Computed values

[revTPSS] YScN2 (P4/mmm), 1 + 1 superlattice: volume = 13 Å³/atom
[HSE] Au6CuPdIn2 (P3m1), superlattice, 1/1 stacking: density of electronic states g(E) within roughly 0.4 eV on either side of the Fermi level = 0.281 states/eV per atom
[GGA-PBEsol] Ti2GaC MAX phase: E_f = -0.8 eV per atom
[GGA-PBEsol] Rb2ZrBr6 (Fm-3m): calculated energy gap = 2.6 eV
[LDA] ScAuCd (P4/mmm): density of electronic states g(E) within roughly 0.4 eV on either side of the Fermi level = 0.575 states/eV per atom
[TASK] Nb4Ru2Co3Pt3 (R-3m), superlattice, 2/2 stacking: density of electronic states g(E) within roughly 0.4 eV on either side of the Fermi level = 0.958 states/eV per atom, spin polarization around the Fermi energy = -12.09 %, highest spin moment of any atom = 1.900 Bohr magnetons
[TASK] Ni2TeS6 (P-31m): density of electronic states g(E) within roughly 0.4 eV on either side of the Fermi level = 0.522 states/eV per atom
[LDA] PtGe2 (Pnnm): density of electronic states g(E) within roughly 0.4 eV on either side of the Fermi level = 0.385 states/eV per atom
[HSE] Ca2ZrSiO6 (P4/mmm), superlattice, 2/2 stacking: volumetric mass density = 4.214 g/cm3, mean nearest-neighbour distance = 2.027 angstrom, unit-cell parameter a = 3.934 angstrom, cell parameter along the c axis = 15.05 angstrom, mean Si–neighbor distance (6 nearest neighbors) = 1.867 angstrom, mean Zr–neighbor distance (6 nearest neighbors) = 2.009 angstrom
[SevenNet-0 (machine-learned potential)] Cu5Sn (R32): volume = 14 Å³/atom
[MS-B86bl] LaAuCuGaSn (P4/nmm), superlattice, 1/1 stacking: density of electronic states g(E) within roughly 0.4 eV on either side of the Fermi level = 0.466 states/eV per atom
[PET-OMat-S (machine-learned potential)] Ir4Co3Ni3 (Pmmn), superlattice, 2/2 stacking: polycrystalline shear modulus in the Voigt-Reuss-Hill approximation = 121.7 GPa, modulus of elasticity (Hill average) = 306.5 GPa, νH = 0.259, polycrystalline longitudinal elastic wave velocity vl = 4.987 km/s, S-wave velocity of the polycrystalline material = 2.844 km/s, Debye temperature ΘD from the average sound velocity = 406.8 K
[HSE] InSnCu2 (P-6m2), superlattice, 3/3 stacking: volume = 19 Å³/atom
[SOGGA] Ni2CuSn (Amm2) (remark: doubtful: it includes the strain energy of another functional's geometry): E_f = -0.2 eV per atom
[GGA-PBEsol] CsNaZn2AsP (Pm), superlattice, 2/2 stacking: directionally averaged hole effective mass (harmonic mean) = 0.389 mₑ
[r²SCAN] ScInN2 (Pmm2), superlattice, 3/3 stacking: Debye temperature ΘD from the average sound velocity = 421.6 K
[MACE-MPA-0 (machine-learned potential)] Hf2TeSe (Pmc21) (remark: doubtful: it relaxed to a cell whose proportions differ from the given one's by over 8%): Debye temperature ΘD from the average sound velocity = 219.7 K
[LDA] cubic BAs (F-43m): calculated energy gap = 1.1 eV; vs experimental value: band gap 1.82 eV (zincblende)
[MACE-MPA-0 (machine-learned potential)] SrLi2O2 (I4_1/amd): E_f = -2.1 eV per atom
[HSE] L12 TiIr3 (Pm-3m): density of electronic states g(E) within roughly 0.4 eV on either side of the Fermi level = 0.523 states/eV per atom
[EAM (force field)] PdAu (P-3m1), 3 + 3 superlattice: volume = 16 Å³/atom
[PET-OMat-S (machine-learned potential)] InGa3PNAs2 (Pm), superlattice, 2/2 stacking: polycrystalline shear modulus in the Voigt-Reuss-Hill approximation = 36.24 GPa, modulus of elasticity (Hill average) = 92.73 GPa, νH = 0.279, Vickers hardness HV from an empirical formula = 5.472 GPa, polycrystalline longitudinal elastic wave velocity vl = 4.785 km/s, S-wave velocity of the polycrystalline material = 2.648 km/s
[HSE] Hf6PtPd (Pm-3): volume = 20 Å³/atom
[HSE12] NbSeS (R3m), superlattice, 4/4 stacking: density of electronic states g(E) within roughly 0.4 eV on either side of the Fermi level = 0.575 states/eV per atom